hexagonal TaSiC₂ [P6₃mc]; DFT (PBE) (remark: without LO-TO splitting); highest Γ-point phonon frequency: 692 cm⁻¹